First-principles data

formula & space group & system & method & remark & classical barrier to hole trapping by the defect in charge state +2, from configuration-coordinate curves [eV] \\
\hline
bixbyite indium oxide & Ia-3 & N atom occupying an O lattice site complexed with an O-site vacancy (NO–VO), M_tot = 0 μ_B at q = +3, M_tot = 1 μ_B at q = +2, metastable state at q = +2 & DD-r²SCAN & one charge is never the lowest (negative U); the pair isn't bound at some charges; the host also self-traps holes; such barriers missed their lab check, and real ones can be far lower & 1.45 \\